Compound  Space group  System  Method  Remark  Result
Cs2BeO2  C2/m  (010) surface, 8.8 Å film  HSEsol  -  computed band gap 2.89 eV
B5PAs3Sb  R3m  -  GGA-PBEsol  -  elastic constant C13 41.41 GPa; elastic constant C33 332.7 GPa; elastic constant C44 109.0 GPa; Poisson's ratio (Hill average) 0.157; Vickers hardness (empirical estimate) 18.17 GPa; longitudinal speed of sound in a polycrystal 7.597 km/s
Nb4ZnSi  P4/mcc  -  GGA-PBEsol  -  bulk modulus 189 GPa
Cs2NaNbOF5  I4mm  neutral Vac_{Cs}, 30-atom cell  DFT-LDA  doubtful: the average over energy may be far from the value at the Fermi level itself, and can even change the other way  density of states within about 0.4 eV of the Fermi level 0.296 states/eV per atom
Nb3S4  P6_3/m  C_{S} (6-fold site), 1 in 16  r2SCAN+D3(BJ)+SOC  -  substitution energy 2.67 eV
Ni2AuSn4  R-3m  (11-20) surface, 6.3 Å film  r²SCAN  -  mean distance to the nearest neighbour 2.574 Å; distance between the film's outermost nuclei 4.703 Å; shortest distance between two atoms 2.519 Å
PtPdNi4  F-43m  neutral H interstitial, 24-atom cell, from the pure elements  HSE  doubtful: it includes the strain energy of another functional's geometry  defect formation energy -3.30 eV
TaRh2  Cmmm  (010) surface, 11.9 Å film  rev-vdW-DF2  doubtful: it includes the strain energy of another functional's geometry  surface energy 2.93 J/m²
Hf2CN4  P-3m1  -  GGA-PBEsol  -  hole mass (harmonic mean over directions) 1.323 m_e; shear modulus (Hill average) 32.58 GPa; Young's modulus (Hill average) 92.08 GPa; elastic constant C11 232.8 GPa; elastic constant C12 163.7 GPa
Ta3W2Mo  P3m1  V substituting for Mo, 1 in 6  HSE  -  density of states within about 0.4 eV of the Fermi level 0.670 states/eV per atom
AgTeF6  Fm-3m  neutral F_{i}, 32-atom cell, from the pure elements  PET-MAD-S 1.6 (machine-learned potential)  -  defect formation energy 0.23 eV
Mg5STe3Se  Cm  -  GGA-PBEsol  -  volume 29.4 Å³ per atom
Zr6Cu2PN  C2/m  -  TM  doubtful: it includes the strain energy of another functional's geometry  energy of mixing from Zr3CuN and Zr3CuP in the Cmcm structure 12.82 meV/atom
Pt5Pd  P4/mmm  (110) surface, 3.9 Å film  r²SCAN  doubtful  density of states within about 0.2 eV of the Fermi level 1.653 states/eV per atom
MgGaAlSeS2Te  P1  -  r²SCAN  -  energy of formation -1.03 eV per atom
Ba2GeNAs  P2_1/m  (010) surface, 8.4 Å film  HSE  -  electron affinity 2.24 eV